product complex of the gas-phase ligand exchange WCl6 + Al(N(CH3)2)3 → W(N(CH3)2)Cl5 + Al(N(CH3)2)2Cl, singlet
functional: ωB97X-D3(BJ)
Al-Cl internuclear distance for the bond formed in going from reactants to products: 2.14 Å
Al-Cl Mayer bond order (bond formed by the reaction): 1.01